DFT results

When AuLiNa (space group Fmmm) is calculated with r²SCAN, the phonon-limited resistivity at 300 K along the most conductive direction (r2SCAN) is 3.21 uOhm cm, the resistivity anisotropy ρ<sub>max</sub>/ρ<sub>min</sub> (r2SCAN) is 3.84, the r2SCAN electron-phonon resistivity at 77 K in the Ziman approximation is 1.11 uOhm cm, the r2SCAN phonon-limited TCR at 300 K is 0.362 % per K, the electron transport lifetime τ<sub>tr</sub> at 300 K (Drude model, r2SCAN) is 21.3 fs and the r2SCAN plasma frequency is 6.03 eV.

When Au<sub>2</sub>O<sub>3</sub> (space group Fdd2) is calculated with r²SCAN, the calculated smallest direct gap is 1.58 eV.